Computed values

Formula; Case; Method; Remark; Core-level O 1s binding energy (from the vacuum level of the adsorbate-free surface, calibrated to one measured line) [eV]; Core-level O 1s binding-energy shift (relative to the substrate's own line) [eV]
amorphous HfO2 surface at a coverage of 6.7 OH per nm²; "surface O atom (bonded to H, and to C of the adsorbate; donating an H bond to O; 0.5 Å above the adsorbate-free surface's top heavy atom) beside reacted CO2 (turned into CHO3 (with OH from the slab, on Hf)), adsorbed at a surface density of 0.84 × 10¹⁴ per cm²"; PBEsol ΔSCF on r²SCAN+rVV10 geometries; "its lab check passed, but had no case like this; one small patch, and a learned potential made the glass; other products may be lower"; 537.27; 2.76
dried amorphous SiO2, with strained, exposed Si and 1.4 free OH per nm²; "surface O atom (bonded to Si, and to C of the adsorbate; 1.8 Å below the adsorbate-free surface's top heavy atom) beside reacted CF2 (inserted into a surface Si-O bond), coverage 0.69 per nm²"; HSE06 ΔSCF on r²SCAN+rVV10 geometries; "its lab check passed, but had no case like this; one small patch, and a learned potential made the glass; the surface is metastable, as it has a lower form; other products may be lower"; 538.80; 0.64
amorphous Al2O3 with 7.2 OH per nm²; "surface O atom (bonded to H and 2 Al; accepting an H bond from O, donating an H bond to Cl; 2.5 Å below the adsorbate-free surface's top heavy atom) beside intact adsorbed TaCl5, coverage 0.90 per nm²"; HSE06 ΔSCF on r²SCAN+rVV10 geometries; "its lab check passed, but had no case like this; one small patch, and a learned potential made the glass; the surface is metastable, as it has a lower form; a bond of the surface opens"; 537.98; 1.99